Compound & Space group & System & Method & Calculated E_gap [eV] \\
\hline
monoclinic NiBi2 & C2/m, #12 & - & WC & 0.00 \\
monoclinic PbCd3Se4 & Cm, #8 & - & hybrid DFT (HSE06) & 1.56 \\
tetragonal CsNaCdS2 & I-4m2, #119 & - & PBEsol0 & 3.37 \\
trigonal Sb2AlP2As & P-3m1, #164 & - & hybrid DFT (HSE06) & 0.00 \\
rhombohedral B2NP & R3m, #160 & - & PBE0 & 1.81 \\
AgCu7 & P4/mmm & - & DFT (LDA) & 0.00 \\
orthorhombic GaAlB2N4 & Amm2, #38 & -0.75% biaxial strain in the (001) plane & DFT (r2SCAN) & 3.58 \\
trigonal yttrium orthoaluminate & P3m1, #156 & -1% biaxial strain in the (0001) plane & hybrid DFT (HSE06) & 4.48 \\